Computed values

1. GaBr2I [C2/m, monoclinic]: rev-vdW-DF2 E_form -0.89 eV/atom
2. Ti2SiSbTe2 [P-4m2]: rVV10 E_form -0.36 eV/atom
3. Mn2Fe2Pt4Ni5 [Cm, monoclinic]: r²SCAN+rVV10 (remark: doubtful: it includes the strain energy of another functional's geometry) E_form -0.27 eV/atom
4. MnIrCoGe [F-43m]: optB88-vdW E_form -0.18 eV/atom
5. Cd5S2SeTe2 [Cm, monoclinic]: PBEsol E_form -0.49 eV/atom
6. RhNi [I41/amd, tetragonal]: PBEsol E_form 0.02 eV/atom
7. TaTi2C2 [P63/mmc, hexagonal]: MACE-MPA-0 (machine-learned potential) E_form -0.67 eV/atom
8. Sr2CuP2O8 [C2/m, monoclinic]: r²SCAN E_form -2.73 eV/atom